Computed values

Calculations on the reaction of adsorbed cyclo[C(CHO)CHCHCHCH] with adsorbed O to adsorbed cyclo[C(CO)CHCHCHCH] and OH on Pt(111) with harmonic transition-state theory on optB88-vdW//rev-vdW-DF2 (remark: the same calculation in rev-vdW-DF2 missed its lab check on barriers) yield a log10 of the forward rate constant in site⁻¹ s⁻¹ at 200 °C and unit coverages of 0.3, a log10 of the forward rate constant in site⁻¹ s⁻¹ at 300 °C and unit coverages of 2.5, a log10 of the forward rate constant in site⁻¹ s⁻¹ at 400 °C and unit coverages of 4.1 and a log10 of the reverse rate constant in s⁻¹ at 300 °C, per site at unit coverages of -2.3.

With DFT (r2SCAN), we obtain for an O atom (bonded to 1 Ga and 2 Zn; to 1 Ga and 3 Zn without the defect; 3.63 Å from the defect) at interstitial H (charge -1; as a hydroxyl; nearest metals Zn at 2.5 Å, Ga at 2.5 Å, Zn at 2.5 Å, Ga at 2.6 Å and Ga at 3.0 Å) in a-Ga-Zn-O (cation ratio Ga:Zn = 1:1) (remark: not checked against measurements; a learned potential made the glass; metals trap two of the electrons; includes a lasting rearrangement of the glass; without the cell's charged background, about 0.2 eV higher per unit of positive charge; with the core hole its sign may differ) an O 1s XPS binding energy shift (initial-state approximation) referenced to the mean of all O sites in the defect-free film of -0.54 eV and an O 1s binding energy shift in the initial-state approximation, relative to the same atom without the defect of -0.78 eV.

With transition-state theory on rev-vdW-DF2 with r2SCAN+rVV10's prefactor, we obtain for a single Zn adatom on H/Ru(0001) (θ_H = 1 ML in fcc hollows) (remark: the same calculation in r2SCAN+rVV10 missed its lab check on barriers) a per-path rate constant for hopping in the lowest-barrier direction at 25 °C of 1.6e+11 s⁻¹ and a per-path rate constant for hopping in the lowest-barrier direction at 100 °C of 3.5e+11 s⁻¹.

With r2SCAN+rVV10, we obtain for polar orthorhombic (Pca21) HfO2 with Mg on 6.25% of the cation sites and compensating vacancies on 3.12% of the O sites ((001) film at -2% biaxial strain, one quasi-random Hf30Mg2O62 cell, uniform polarization reversal with oxygen crossing the cation planes, through Pbcm) (remark: this method missed its lab check; real films switch at far lower fields) an intrinsic coercive field from the maximum slope of the switching path, forward of 25.5 MV/cm and an intrinsic coercive field from the maximum slope of the switching path, backward of 15.0 MV/cm.

With RPBE ΔSCF on r2SCAN+rVV10 geometries, we obtain for a surface Cu atom (bonded to 9 Cu, and to Sc of the adsorbate; level with the adsorbate-free surface's top heavy atom) beside intact adsorbed ScCp3 on clean Cu(111) surface (1.14 nm⁻² coverage) (remark: its lab check passed, but had no case like this; partly dissociated, with a bond stretched by over 18%) a Cu 2p3/2 BE (vs. E$_F$, one-point calibration to experiment) of 932.65 eV and a Cu 2p3/2 core-level shift with respect to the substrate line of -0.16 eV.

With LAK with a full core hole on r2SCAN geometries, we obtain for an O atom (neighbours Zn at 1.86 Å (which has 3 O), Zn at 1.90 Å (4 O), Zn at 1.94 Å (4 O); 3.28 Å from the defect) at an O vacancy (charge 0; the missing O was bonded to 1 In and 3 Zn; nearest metals In at 1.3 Å, Zn at 1.7 Å, Zn at 2.4 Å, Zn at 2.6 Å and Zn at 3.5 Å) in a-In-Zn-O (cation ratio In:Zn = 1:2) (broadening = 1 eV, energy calibrated to expt. ZnO peak) (remark: such values missed their lab check; a learned potential made the glass) an O K-edge XANES onset energy at σ = 0.25 Mb of 531.09 eV, a spectral centroid E$_c$ of the oxygen K-edge absorption in the range 528 to 548 eV of 538.35 eV, a 1st peak energy in O K-XANES (of 3 peaks) of 536.6 eV, a position of the 2nd of 3 oxygen K-edge absorption peaks of 541.6 eV and an energy of the 3rd of 3 absorption maxima at the oxygen K edge of 545.5 eV.

With ωB97M-V//ωB97X-D3(BJ), we obtain for the gas-phase dissociation GeCl3(NMe2)⁺ → GeCl3 + NMe2⁺ (rearranged) (remark: not checked against measurements) a dissociation energy at 0 K of 0.34 eV.

Calculations on the Cl-Li pair (ClO–LiGa) in beta-gallium(III) oxide (charge 0, spin 1/2, on the Ga site with 4 O at a mean 1.84 Å and the O site with 3 Ga at a mean 1.91 Å, about C1 symmetry, nucleus: O with 3 Ga at 1.86 to 2.02 Å, 2.45 Å from the atom with the most spin) with DD-PBE0 on HSE06 geometries yield an isotropic hyperfine parameter a for ¹⁷O of -39.5 MHz, an axial component of the ¹⁷O hyperfine tensor, (A∥ − A$_{iso}$)/2 of -26.5 MHz, an eQV_zz/h at the ¹⁷O nucleus of 2.94 MHz and a Voronoi spin population of the atom of 0.150 electrons.

Calculations on the gas-phase formation of WO(C$_2$H$_5$)F$_3$ and Al(C$_2$H$_5$)$_2$F from WOF$_4$ and Al(C$_2$H$_5$)$_3$ via ligand exchange with PW6B95-D3(BJ)//ωB97X-D3(BJ) (remark: not checked against measurements) yield an enthalpy of reaction at 298 K of -79.4 kJ mol⁻¹.

With scalar-relativistic r2SCAN, we obtain for the isolated neutral Re–Tl diatomic system (unrestricted formalism, lowest electronic state obtained) a ⟨S²⟩(R = 1 Å) of 2.01, a ⟨S²⟩(R = 1.1 Å) of 2.01, a ⟨S²⟩(R = 1.2 Å) of 2.01, a ⟨S²⟩(R = 1.3 Å) of 2.01, a ⟨S²⟩(R = 1.4 Å) of 2.21 and a ⟨S²⟩(R = 1.5 Å) of 2.13.

Calculations on an In atom (neighbours O at 2.07, 2.11, 2.27 and 2.38 Å; H at 1.78 Å; nearest metal Ga at 3.28 Å; 1.65 Å from the defect) at an O vacancy holding one H (charge -1; as H on metal; the missing O was bonded to 2 In and 1 Ga; nearest metals In at 1.6 Å, Ga at 2.4 Å, In at 2.4 Å, Ga at 2.8 Å and Zn at 3.1 Å) in amorphous In-Ga-Zn oxide (In:Ga:Zn = 2:3:1) with LAK ΔSCF on r2SCAN geometries (remark: not checked against measurements; a learned potential made the glass; metals trap two of the electrons, and in HSE06 such forms are almost never as stable as charge +1; without the cell's charged background, about 0.2 eV higher per unit of positive charge) yield an In 3d core-level shift (CLS) from the mean In binding energy in the pristine film of -0.23 eV.

Calculations on the band of the symmetric C-H stretch of CH3 bonded to N (one mode per cell) at the reacting site after the step SiMe3(NMe2) → SiMe3* + NMe2* on bare monoclinic ZrO2(-111) (1.3 nm² cell) with r2SCAN+rVV10 (remark: such values missed their lab check in r2SCAN+rVV10; the product may have lower forms) yield a harmonic vibrational wavenumber ν̃ of 2939 cm-1, an anharmonicity-corrected wavenumber (Morse model) of 2814 cm-1 and a harmonic wavenumber ν̃ of the deuterated analogue (D instead of H) of 2118 cm-1.

Calculations on reacted RuO4 (split into GeHO3Ru (with GeH from the slab, on Ge) and O (on Ge)) on H–Ge(100)(2×1) with one Ge–H bond per dimer atom (0.78 nm⁻² coverage) with r2SCAN on r2SCAN+rVV10 geometries (remark: other products may be lower) yield a vacuum-level shift upon adsorption (vs. the adsorbate-free surface) of 0.30 eV.

Calculations on an In atom (bonded to 5 O; to 6 O without the defect; 3.16 Å from the defect) at interstitial H (charge -1; as a hydroxyl; nearest metals Ga at 2.7 Å, Zn at 2.7 Å, In at 2.8 Å, In at 3.0 Å and In at 3.2 Å) in amorphous multicomponent oxide with In, Ga and Zn cations in a mole ratio of 10:1:1 with HSE06 on r2SCAN geometries (remark: such values missed their lab check, which had only other elements; a learned potential made the glass; it may ionize in a larger cell; metals trap two of the electrons, and in HSE06 such forms are almost never as stable as charge +1; includes a lasting rearrangement of the glass) yield a ¹¹⁵In NQCC (C_Q) of 221 MHz.

Calculations on an O atom (bonded to 3 Ga at 1.81 to 1.91 Å) in amorphous In-Ga-Zn oxide (In:Ga:Zn = 1:4:1) (defect-free, quenched sample 8) with HSE06 on r2SCAN geometries (remark: such values missed their lab check; a learned potential made the glass) yield a ¹⁷O C_Q of 5.36 MHz.

With DFT (PBEsol), we obtain for wurtzite ZnO with 8.33% Li and 8.33% Y on the cation sublattice (fully relaxed, single Zn$_{40}$Li$_4$Y$_4$O$_{48}$ SQS) (remark: not checked against measurements) a static dielectric constant perpendicular to c at fixed strain of 9.96 and an ε$_∥$(0) for E ∥ c at fixed strain of 12.71.

Calculations on transfer of a N(CH$_3$)$_2$ ligand from adsorbed Mo((CH$_3$)$_3$CN)2(N(CH$_3$)$_2$)2 to the Mo(110) surface, giving Mo((CH$_3$)$_3$CN)2(N(CH$_3$)$_2$)* + N(CH$_3$)$_2$*, with 14.3 Al atoms per nm² already adsorbed (surface cell area 1.75 nm²) with harmonic transition-state theory on optB88-vdW//rev-vdW-DF2 (remark: the same calculation in rev-vdW-DF2 missed its lab check on clean surfaces' barriers; may be too fast, as any rise to the separated fragments isn't counted) yield a log10 k$_{fwd}$ (s⁻¹) at 200 °C of 10.7, a log10 k$_{fwd}$ (s⁻¹) at 300 °C of 11.1, a log10 k$_{fwd}$ (s⁻¹) at 400 °C of 11.3 and a log₁₀ of the surface reaction probability per collision from the gas phase at 300 °C of 0.0.

With r2SCAN + Landauer transport, we obtain for manganese substituted for nickel at the (011) twin boundary in MnP-structured NiSi (1.51 at/nm² of solute) (remark: this method missed its lab check on pure metals' clean boundaries; what a magnetic solute adds depends strongly on the functional; the functionals differ on the solute's moment; may not be converged) a spin-up resistance-area product of 3.88 fΩ m² and a spin-down channel area-specific resistance of 3.94 fΩ m².

Calculations on gaseous ReOCl3 (name: trichlorooxorhenium) with binary-encounter-Bethe (BEB) theory on G0W0 levels//ωB97X-D3(BJ) (remark: not checked against measurements) yield a Maxwellian electron-impact ionization rate coefficient at T$_e$ = 2 eV of 3.2e-16 m³/s, a Maxwellian electron-impact ionization rate coefficient at T$_e$ = 3 eV of 2.9e-15 m³/s, a Maxwellian electron-impact ionization rate coefficient at T$_e$ = 5 eV of 2e-14 m³/s and a Maxwellian electron-impact ionization rate coefficient at T$_e$ = 10 eV of 1.1e-13 m³/s.

Calculations on a Zn atom (bonded to 4 O; 3.49 Å from the defect) at an O vacancy (charge +2; the missing O was bonded to 2 In and 2 Zn; nearest metals Zn at 2.4 Å, In at 2.5 Å, Zn at 2.7 Å, In at 2.8 Å and Zn at 2.9 Å) in a-In-Zn-O (cation ratio In:Zn = 1:1) with DFT (r2SCAN) (remark: such values missed their lab check; a learned potential made the glass; the sign means little, as η is near 1) yield a C_Q(⁶⁷Zn) of -15.6 MHz and an EFG asymmetry parameter η of 0.97.

With harmonic transition-state theory on r2SCAN+rVV10//rev-vdW-DF2, we obtain for the decomposition of surface-bound CH$_3$OH to surface-bound CH$_3$O and H on Ir(211) with 9.1 coadsorbed CO per nm² (surface cell area 1.09 nm²) (remark: the same calculation in rev-vdW-DF2 missed its lab check on clean surfaces' barriers) a log10 k$_{fwd}$ (s⁻¹) at 200 °C of 5.4, a log10 k$_{fwd}$ (s⁻¹) at 300 °C of 6.6, a log10 k$_{fwd}$ (s⁻¹) at 400 °C of 7.5 and a log10 of the reverse rate constant in s⁻¹ at 300 °C, per site at unit coverages of 9.4.

Calculations on the reaction SiH$_2$I$_2$* → SiH$_2$I* + I* on Ni-terminated δ-Ni$_2$Si(100) (axes b < a < c) precovered with 2.9 PF$_3$ per nm² (surface cell area 1.05 nm²) with optB88-vdW//rev-vdW-DF2 (remark: not checked against measurements; the layer rearranges into a higher form than its reference, and a lower one may exist; a pose with a barely broken bond is lower; an adsorbate has partly split; an adsorbed state may be short-lived; it may split as it lands) yield a reaction energy for separately adsorbed reactants and products of -0.74 eV.

Calculations on InN (space group P6_3mc) doped with 8.9×10²⁰ cm⁻³ of Te replacing 2.78% of the N atoms (neutral dopants in a periodic supercell, undoped r2SCAN lattice parameters, without SOC) with DFT (r2SCAN) (remark: not checked against measurements) yield a change in VBM energy due to doping, with the host atom cores as reference of 0.016 eV, a VBM spectral weight of 90 % and a percentage contribution of tellurium to the valence band maximum (VBM) of 6.7 %.

Calculations on the aqueous cleavage of the Si-N bond of Si(NHSiH3)(NH2)2-NHSiH3 (a cluster model of silicon nitride) by F⁻ with NH4⁺ (3 further explicit waters, etchant at 1 mol/L, its parts already together, associative path) with ωB97M-V/SMD//B3LYP-D4 (remark: this method missed its lab check) yield an E$_{elec}$(PC) rel. to isolated reactants of -107.7 kJ mol⁻¹.